First-principles data

At the PBEsol level, Sn2Pb2S3Se (space group Cm) (remark: doubtful: the cell and its end members may not have kept one structure) shows a formation energy referenced to the C2/m phases of Pb$_4$S$_3$Se and Sn$_4$S$_3$Se of 3.806 meV per atom.